Calculated properties

pristine Si–Co–Si trilayer-terminated CoSi2(111), reaction SiMe3(NMe2) → C5H14NSi* + H* (by C-H scission; SiMe3(NMe2) = (dimethylamino)trimethylsilane), 1.10 nm² of surface per supercell; r2SCAN+rVV10 (remark: this method missed its lab check on barriers); activation barrier from the adsorbed state: 0.71 eV; transition-state energy referenced to the reactants at infinite separation: -0.40 eV
M-phase (P21/c) ZrO2 (001) film with 6 layers of metal ions and vacuum on both sides, 2 HF adsorbed on each surface per 27 Å² cell; one-shot HSE06 on r2SCAN+rVV10 orbitals and geometries (remark: not checked against measurements; sensitive to the arrangement of H; the k-mesh can miss a band edge); E_vac − E_CBM(bulk) averaged over both faces: 2.76 eV
amorphous HfO2 with 6.7 OH/nm², HfCl4 adsorbed on a full inhibitor layer of bis(dimethylamino)dimethylsilane (bound by SiMe2(NMe2)2 + H* → SiC4H12N* + C2H7N; 1.7 per nm²), less one molecule per cell,, 1.19 nm² of surface per supercell; r2SCAN+rVV10 (remark: one patch of a glass that a learned potential made); d_min(Cl_molecule–H_surface): 2.21 Å; d_min(Hf_molecule–O_surface): 1.96 Å; height of the precursor Hf atom above the topmost heavy atom of the undisturbed layer: -3.1 Å; sum of the Bader net atomic charges over the adsorbed molecule: -0.22 e
amorphous InGaZnO4, Zn atom (with a share of the trapped electrons; neighbours O at 1.99, 2.04, 2.04 and 2.19 Å; nearest metal In at 2.67 Å; 2.19 Å from the defect) at an O vacancy holding one H (charge -1; as H on metal; the missing O was bonded to 2 In, 1 Ga and 1 Zn; nearest metals In at 2.1 Å, Ga at 2.1 Å, Zn at 2.2 Å, In at 2.3 Å and Zn at 3.3 Å); HSE06 ΔSCF on r2SCAN geometries (remark: not checked against measurements; a learned potential made the glass; it may ionize in a larger cell; metals trap two of the electrons, and in HSE06 such forms are almost never as stable as charge +1; without the cell's charged background, about 0.2 eV higher per unit of positive charge); Zn 2p core-level shift (CLS) from the mean Zn binding energy in the pristine film: -0.49 eV
hydrogen–antimony neutral-atom pair in isolation, zero of energy at infinitely separated atoms, lowest electronic state obtained; scalar-relativistic r2SCAN (remark: not checked against measurements); interaction energy ΔE_int at 0.25 Å: 675.3 eV; interaction energy ΔE_int at 0.3 Å: 456.5 eV; interaction energy ΔE_int at 0.35 Å: 316.0 eV; interaction energy ΔE_int at 0.4 Å: 223.8 eV; interaction energy ΔE_int at 0.45 Å: 162.5 eV; interaction energy ΔE_int at 0.5 Å: 120.8 eV
clean W(110), reaction [C5H14NSi]* + AlMe3 → Me* + [C5H14NSi]AlMe2* (AlMe3 = trimethylaluminium) at a full inhibitor layer of (dimethylamino)trimethylsilane (bound by SiMe3(NMe2) → SiC5H14N* + ½ H2; 2.0 per nm²), 1.48 nm² of surface per supercell; optB88-vdW//r2SCAN+rVV10 (remark: not checked against measurements; from a constrained structure, not a true saddle); transition-state energy referenced to the reactants at infinite separation: -0.45 eV; activation barrier from the adsorbed state: 0.12 eV
NH2- and NH-covered beta-phase Si3N4(0001) (6.0 and 6.0 per nm², respectively), C atom (in C10H24N3W; bonded to 3 H and C; one of 6 alike) of the adsorbed product of the step N-H* + W(NtBu)2(NMe2)2 → N-W(NtBu)2(NMe2)* + HNMe2, adsorbed at an areal density of 0.67/nm²; HSE06 ΔSCF on r2SCAN+rVV10 geometries (remark: not checked against measurements; the product may have lower forms); core-level C 1s binding-energy shift (relative to C bonded to 3 H and C in gaseous W(NtBu)2(NMe2)2): -0.83 eV
3C-silicon carbide, complex formed by boron at the carbon position and a hydrogen interstitial defect, lowest formation energy configuration for each q; HSE06 (remark: not checked against measurements); relaxation volume of the defect with charge +1, electron chemical potential at the VBM: 6.1 Å3; relaxation volume for q = +1, E_F at the CBM: 5.7 Å3; lower bound over defect orientations of the formation energy change per unit tensile biaxial strain in the (001) plane, charge +1, Fermi level at VBM: -125 meV/%; biaxial strain coefficient of the defect formation energy ((001) plane, tensile positive), highest value over all orientations, charge state +1, Fermi energy at the valence-band edge: -112 meV/%; minimum ∂E_form/∂ε over orientations, uniaxial tension along [110] with lateral relaxation, charge state +1, Fermi level at E_v: -115 meV/%; formation energy change per unit tensile strain under [110] uniaxial stress, highest value over orientations, q = +1, E_F at the valence band maximum: -18 meV/%
reaction TaCl5(CO)(g) + e⁻ → TaCl4(CO)⁺(g) + Cl⁻(g) + e⁻; B2GP-PLYP-D3(BJ)//ωB97X-D3(BJ) (remark: not checked against measurements); thermodynamic threshold energy at 0 K: 7.23 eV
3-atom W cluster on bare WC(0001), ending in W, most stable configuration found, no reaction with the surface; r2SCAN+rVV10 (remark: this method missed its lab check); E_b/n relative to isolated adatoms (positive = attractive): 0.38 eV; energy to remove one atom from the cluster as an isolated adatom: 0.76 eV; E_f/atom, referenced to the bulk metal: 1.84 eV; E_bind per atom, free-atom reference (positive = stable): 6.51 eV
reaction Ru(cymene)(chd)(g) + 16 NH3(g) → Ru(s) + 16 HCN(g) + 27 H2(g), chd: 1,3-cyclohexadiene, cymene: p-cymene; RPBE//rev-vdW-DF2 (remark: this method missed its lab check, putting depositions too far uphill); reaction energy from total electronic energies: 32.87 eV; Gibbs free energy of reaction at 200 °C and 1 bar partial pressure of each gas: 9.79 eV; Gibbs free energy of reaction at 300 °C and 1 bar partial pressure of each gas: 6.29 eV; Gibbs free energy of reaction at 400 °C and 1 bar partial pressure of each gas: 2.72 eV
clean Cu(111), reaction C8H17S* → C8H17* + S* at a full inhibitor layer of 1-octanethiol (bound by OctSH → C8H17S* + ½ H2; 6.1 per nm²), 1.48 nm² of surface per supercell; optB88-vdW//r2SCAN+rVV10 (remark: r2SCAN+rVV10 missed its lab check on layers' densities and losses; the products may lie far above their lowest places); ΔE_rxn (adsorbed products): 1.26 eV
gaseous FeOF, name: fluorooxoiron; ωB97X-D3(BJ) (remark: a ground state's spin is unsure); distance between the iron and oxygen atoms: 1.631 Å; distance between the iron and fluorine atoms: 1.797 Å; F-Fe-O bond angle: 176 °
loss of one Cl atom from adsorbed SiH3Cl to the surface, forming SiH3* and Cl*, on Si-terminated TiSi2 (C54) (111); harmonic transition-state theory on r2SCAN+rVV10//rev-vdW-DF2 (remark: the same calculation in rev-vdW-DF2 missed its lab check on barriers; a pose with a barely broken bond is lower); log10 of the forward rate constant in s⁻¹ at 200 °C: 8.9; log10 of the forward rate constant in s⁻¹ at 300 °C: 9.2; log10 of the forward rate constant in s⁻¹ at 400 °C: 9.4
amorphous In-Ga-Zn oxide (In:Ga:Zn = 5:1:3), In atom (bonded to 4 O and 1 H; to 6 O without the defect; 1.74 Å from the defect) at interstitial H (charge -1; as H on metal; nearest metals Zn at 1.7 Å, In at 1.7 Å, Zn at 2.5 Å, In at 3.1 Å and In at 3.3 Å); r2SCAN (remark: such values missed their lab check, which had only other elements; a learned potential made the glass; usually not the lowest form at this charge; the sign means little, as η is near 1); ¹¹⁵In NMR quadrupolar coupling parameter C_Q: 306 MHz; quadrupolar asymmetry: 0.94
amorphous ternary oxide containing indium and zinc in a mole ratio of 1 to 1, In atom (bonded to 5 O at 2.05 to 2.25 Å), defect-free, melt-quenched sample 2; LAK on r2SCAN geometries (remark: such values missed their lab check, which had only other elements; a learned potential made the glass); ¹¹⁵In NMR quadrupolar coupling parameter C_Q: 80 MHz